Calculated properties

## Zr4AuGa (P4/mcc, #124)
PET-OMat-S (machine-learned potential) results
lowest optical phonon at the zone centre (negative if imaginary): 56.65 cm⁻¹

## ThZr2O6 (C2/m)
SevenNet-0 (machine-learned potential) results
formation energy: -3.51 eV/atom

## ErCo2Ge2 (I4/mmm)
HSE12s results
calculated band gap: 0.00 eV

## CoPtNi3Cu2Al7 (Amm2, #38)
PBEsol results
volume: 12.4 Å³/atom

## BaAu8Cu4 (C2/m, #12), Ag-for-Au substitution (14-fold site), 1 out of 16
PBEsol results
density of states within about 0.4 eV of the Fermi level: 0.258 states/eV per atom

## (11-20)-oriented strontium metatantalate surface (P-31m, #162), 10.6 Å thick film
r2SCAN+D3(BJ)-ATM results
surface energy: 1.14 J/m2

## CaMg2P2O8 (P-3), (10-11) surface, 11.5 Å film
BEEF-vdW results
electron affinity: 2.53 eV

## MgPt2In (P4/mmm, #123), Ag-for-Pt substitution, 1 out of 16
PBEsol results
substitution energy: 1.27 eV

## Co2AlSi2 (P-3m1, #164), Li-for-Al substitution, 25% Li doping
PBEsol results
density of states within about 0.4 eV of the Fermi level: 0.468 states/eV per atom

## (001)-oriented VMo2 surface (I4/mmm, #139), 9.2 Å thick film
LDA results
work function: 4.44 eV

## YRu2GeSi, (100) slab, ca. 8 Å thick, outermost ruthenium exchanged for cobalt
PBEsol results
magnetic moment: 0.07 μB/atom

## elpasolite Cs2NaInBr6, neutral Cs interstitial, 30-atom supercell, referenced to the pure elements
mBEEF results
remark: doubtful: it includes the strain energy of another functional's geometry
formation energy: 0.39 eV

## Ti2TaNb3 (P-1, #2)
r2SCAN-L results
density of states within about 0.4 eV of the Fermi level: 1.479 states/eV per atom

## Ge2Si5C (Amm2, #38), B-for-C substitution, 1 out of 4
SevenNet-0 (machine-learned potential) results
substitution energy: -1.20 eV

## LaYZn2In2 (P-3m1, #164)
r2SCAN+rVV10+SOC results
remark: doubtful: it includes the strain energy of another functional's geometry
formation energy: -0.58 eV/atom

## TiCuAgF8 (P3m1)
BLYP results
remark: doubtful: the cell and its end members may not have kept one structure
energy of mixing from TiAg2F8 and TiCu2F8 in the P-3m1 structure: 15.62 meV/atom